DFT results

* K3Cu3P2 (space group R-3m): r2SCAN+rVV10 magnetic moment 0.00 μ_B/atom
* LiNdO2 (space group P4/mmm): r2SCAN (remark: 4f moments left out) magnetic moment 0.00 μ_B/atom
* BaSc2OF6 (space group Cmcm): r2SCAN magnetic moment 0.00 μ_B/atom
* NH4IO3 (space group R3): r2SCAN+D4 magnetic moment 0.00 μ_B/atom
* Ti2O(PO4)2 (space group I4/m): r2SCAN magnetic moment 0.00 μ_B/atom
* Ru2FeSi (space group Fm-3m): r2SCAN+rVV10 magnetic moment 1.02 μ_B/atom
* LiLaEuCd (space group F-43m): r2SCAN magnetic moment 0.00 μ_B/atom
* TlSi2BTe6 (space group P1): r2SCAN+rVV10 magnetic moment 0.00 μ_B/atom
* RbFeCl3 (space group Amm2): PBE magnetic moment 0.00 μ_B/atom
* (NS2F2)(BF4) (space group Imm2): r2SCAN+D4 magnetic moment 0.00 μ_B/atom
* Sr2PbO4 (strontium orthoplumbate) (space group Pbam): r2SCAN magnetic moment 0.00 μ_B/atom
* Ba2CeNbO6 (space group C2/m): r2SCAN magnetic moment 0.10 μ_B/atom
* LiOH·H2O (space group Ama2): r2SCAN+rVV10 magnetic moment 0.00 μ_B/atom
* Fr2ZrAs2 (space group Ibam): r2SCAN+rVV10 magnetic moment 0.00 μ_B/atom
* Sc2OsGa (space group P4/mmm): r2SCAN magnetic moment 0.00 μ_B/atom
* B2 potassium bromide: r2SCAN+rVV10 magnetic moment 0.00 μ_B/atom
* Ba2AcTaO6 (space group C2/m): r2SCAN magnetic moment 0.00 μ_B/atom
* KPd2O3 (space group R-3m): HSE06+D3 magnetic moment 0.00 μ_B/atom
* Li3SbS4 (space group I-42m): r2SCAN magnetic moment 0.00 μ_B/atom
* LiMn6Sb6 (space group P-62m): r2SCAN magnetic moment 1.77 μ_B/atom
* Cs3MnI5 (space group I4/mcm): r2SCAN+U (remark: the magnetic order is undecided) magnetic moment 0.56 μ_B/atom
* Li3CoMnO5 (space group C2/m): r2SCAN+U (remark: the magnetic order is undecided) magnetic moment 0.00 μ_B/atom
* LiIr (space group P63/mmc): r2SCAN magnetic moment 0.00 μ_B/atom
* Mn2NiAs3 (space group R-3c): r2SCAN magnetic moment 1.15 μ_B/atom
* Li2ZnH4 (space group Fd-3m): r2SCAN magnetic moment 0.00 μ_B/atom
* CsAgH2 (space group I4/mcm): r2SCAN magnetic moment 0.00 μ_B/atom
* Ca2EuNi3Si3 (space group P-62m): PBE magnetic moment 0.00 μ_B/atom
* Na2HgF6 (space group P-31m): r2SCAN magnetic moment 0.00 μ_B/atom
* CaLu2UN4 (space group I4/mmm): r2SCAN magnetic moment 0.00 μ_B/atom
* Nb2VOs3 (space group P63/mmc): r2SCAN magnetic moment 0.00 μ_B/atom
* BaCuSeF (space group P4/nmm): r2SCAN magnetic moment 0.00 μ_B/atom
* Cu3BSe3 (space group R3c): r2SCAN magnetic moment 0.00 μ_B/atom